Calculated properties

Compound; Symmetry; Case; Method; Remark; E_rel (reference: P6/mmm ordering, 60% unlike pairs) [meV atom⁻¹]
GaRu3Ge2; #191; ordered P6/mmm structure with 30% unlike-atom pairs; r2SCAN+SOC; doubtful: it includes the strain energy of another functional's geometry; 86.98
Sn2InPd3; #191; ordered P6/mmm structure with 30% unlike-atom pairs; BLYP; doubtful: it includes the strain energy of another functional's geometry; 26.83